First-principles data

According to r2SCAN+rVV10, a full inhibitor layer of HCOOH (bound by HCOOH → CHO2* + ½ H2) on bare W(110) (1.48 nm² cell, 7.4 molecules per nm²) (remark: this method missed its lab check on layers' densities and losses; the full layer is bonded otherwise than a lone molecule) has a layer-averaged reaction energy per molecule of -2.23 eV and a reaction energy for returning the most weakly bound molecule to the layer of -1.28 eV.
At the r2SCAN+rVV10 level, the ligand transfer F* + Ga(NMe2)3 → NMe2* + GaF(NMe2)2, which hands NMe2 to a top Hf atom (originally bonded to 5 F and 3 O) on fluorinated monoclinic HfO2(-111), with 18.3 F per nm² (1.31 nm² cell) (remark: the starting site has a lower form; the surface is metastable, as it has a lower form) shows a nitrogen-hafnium distance in the transition-state geometry, for the bond that forms of 2.02 Å, a gallium-fluorine distance in the transition-state geometry, for the bond that forms of 1.90 Å, a gallium-nitrogen distance in the transition-state geometry, for the bond that breaks of 2.87 Å, a fluorine-hafnium distance in the transition-state geometry, for the bond that breaks of 2.06 Å and a lower bound on the magnitude of the transition-state imaginary frequency of 63 1/cm.